formula & symmetry & system & theory & result \\
\hline
Y5RuAl4 & P4/mmm & - & MS-PBEl & density of states N(E) averaged over approximately E_F ± 0.2 eV 0.318 states/eV per atom \\
GdVO4 & P4/nbm & -3% uniaxial strain along [110] & GGA-PBEsol & lowest zone-center optical phonon frequency (negative if imaginary) 103.8 cm^-1 \\
Nb₂MoAu & Fm-3m, no. 225 & - & HSE & lowest zone-center optical phonon frequency (negative if imaginary) 124.0 cm^-1 \\
VMn₃Ge₂C₂ & P3m1, no. 156 & - & GGA-PBEsol & mean atomic volume 10.9 Å³ per atom \\